First-principles data

the gas-phase dissociative ionization e⁻ + TeEtCl → TeCl + C2H5⁺ + 2 e⁻
functional: B2GP-PLYP-D3(BJ)//ωB97X-D3(BJ)
remark: not checked against measurements
0 K thermochemical threshold energy: 10.24 eV

dissociative electron attachment to gas-phase MoO2(OH) yielding MoO(OH)⁻ + O
functional: B2GP-PLYP-D3(BJ)//ωB97X-D3(BJ)
remark: not checked against measurements
0 K thermochemical threshold energy: 5.54 eV

gas-phase dissociative electron attachment e⁻ + acnac → CH3CCHC(O)CH3⁻ + NMe, parent molecule: the neutral radical of the 4-methylamino-3-penten-2-onato ligand
functional: ωB97M-V//ωB97X-D3(BJ)
remark: not checked against measurements
0 K thermochemical threshold energy: 2.57 eV

gas-phase dissociative ionization e⁻ + Co(allyl)(CO)3 → Co(allyl)(CO)2 + CO⁺ + 2 e⁻
functional: PBE0-D3(BJ)//ωB97X-D3(BJ)
remark: not checked against measurements
0 K thermochemical threshold energy: 15.03 eV

the gas-phase ion-pair formation e⁻ + WCl5(NCO) → WCl5⁺ + NCO⁻ + e⁻
functional: ωB97M-V//ωB97X-D3(BJ)
remark: not checked against measurements
0 K thermochemical threshold energy: 7.67 eV

gas-phase ion-pair dissociation e⁻ + MoOClBr → MoClBr⁺ + O⁻ + e⁻
functional: ωB97M-V//ωB97X-D3(BJ)
remark: not checked against measurements
0 K thermochemical threshold energy: 13.65 eV

gas-phase dissociative electron attachment e⁻ + nPrCOOH → CH2C(O)OH⁻ + C2H5, parent molecule: butyric acid
functional: PBE0-D3(BJ)//ωB97X-D3(BJ)
remark: not checked against measurements
0 K thermochemical threshold energy: 1.84 eV

electron-impact dissociative attachment of BHCl2 gas forming BHCl and Cl⁻
functional: ωB97M-V//ωB97X-D3(BJ)
remark: not checked against measurements
0 K thermochemical threshold energy: 1.71 eV

gas-phase dissociative ionization e⁻ + Ru(Me-amd)2(CO)2 → Ru(Me-amd)(CO)2 + Me-amd⁺ (rearranged) + 2 e⁻, Me-amd: N,N'-dimethylacetamidinato
functional: B2GP-PLYP-D3(BJ)//ωB97X-D3(BJ)
remark: not checked against measurements
0 K thermochemical threshold energy: 11.40 eV

gas-phase dissociative electron attachment e⁻ + CoCp2 → CoCp⁻ + Cp
functional: B2GP-PLYP-D3(BJ)//ωB97X-D3(BJ)
remark: not checked against measurements; a ground state's spin is unsure; a structure keeps a stray imaginary mode
0 K thermochemical threshold energy: 2.88 eV

O⁺ fragment ion production via e⁻ + CuO2 → CuO + O⁺ + 2e⁻ in the gas phase
functional: CCSD(T)//ωB97X-D3(BJ)
remark: not checked against measurements; a ground state's spin is unsure
0 K thermochemical threshold energy: 15.96 eV

gas-phase dissociative electron attachment e⁻ + MgH(OiPr) → Mg(OiPr) + H⁻
functional: PBE0-D3(BJ)//ωB97X-D3(BJ)
remark: not checked against measurements
0 K thermochemical threshold energy: 2.18 eV

gas-phase ion-pair formation e⁻ + InMe2(NMe3) → InMe(NMe3)⁺ + CH3⁻ + e⁻
functional: r2SCAN-D4//ωB97X-D3(BJ)
remark: not checked against measurements
0 K thermochemical threshold energy: 7.62 eV

dissociative electron attachment to gas-phase PHBr2 yielding PHBr⁻ + Br
functional: B2GP-PLYP-D3(BJ)//ωB97X-D3(BJ)
remark: not checked against measurements
0 K thermochemical threshold energy: 1.13 eV

electron-impact dissociative attachment of WF2Cl2 gas forming WFCl2 and F⁻
functional: PBE0-D3(BJ)//ωB97X-D3(BJ)
remark: not checked against measurements
0 K thermochemical threshold energy: 1.70 eV

gas-phase electron-impact dissociative ionization e + GeH3(SiH3) → GeH2(SiH3)⁺ + H + 2e
functional: PBE0-D3(BJ)//ωB97X-D3(BJ)
remark: not checked against measurements
0 K thermochemical threshold energy: 10.86 eV